## hexagonal NaNbS₂ in P6₃/mmc
HSE06 + spin-orbit coupling results
intrinsic σ/τ at 600 K: 0.00015 ×10¹⁸ per Ω m s
intrinsic σ/τ at 900 K: 0.011 ×10¹⁸ per Ω m s

## rhombohedral YInS₂ in R3m
r2SCAN + spin-orbit coupling results
intrinsic σ/τ along the a axis at 600 K: 0.00010 ×10¹⁸ per Ω m s
intrinsic σ/τ along the a axis at 900 K: 0.0074 ×10¹⁸ per Ω m s
σ_cc/τ at zero doping and T = 600 K: 0.00019 ×10¹⁸ per Ω m s
σ_cc/τ at zero doping and T = 900 K: 0.013 ×10¹⁸ per Ω m s

## tetragonal NbO₂ in I4₁/a
HSE06 + spin-orbit coupling results
intrinsic σ/τ along the a axis at 900 K: 0.0090 ×10¹⁸ per Ω m s
σ_cc/τ at zero doping and T = 900 K: 0.0065 ×10¹⁸ per Ω m s

## triclinic Ca₂CrN₃ in P1̄
r2SCAN + spin-orbit coupling results
remark: The undoped crystal's own electrons and holes change the coefficient by 10 μV/K or more up to 10¹⁹ per cm³ at 900 K, and the second set's often at heavier doping and lower temperature too. Those values, of which some even have their sign reversed, hang on the gap, and on giving electrons and holes the same relaxation time. r2SCAN usually makes a gap too narrow. HSE06 gives these bands a gap of 2.04 eV
ratio of electrical conductivity to relaxation time along the highest-conductivity axis at 600 K without doping: 0.0010 ×10¹⁸ per Ω m s
ratio of electrical conductivity to relaxation time along the highest-conductivity axis at 900 K without doping: 0.043 ×10¹⁸ per Ω m s
σ_2/τ (undoped, 600 K): 0.00064 ×10¹⁸ per Ω m s
σ_2/τ (undoped, 900 K): 0.026 ×10¹⁸ per Ω m s
electrical conductivity divided by relaxation time (undoped, third-best conducting axis, 600 K): 0.00037 ×10¹⁸ per Ω m s
electrical conductivity divided by relaxation time (undoped, third-best conducting axis, 900 K): 0.015 ×10¹⁸ per Ω m s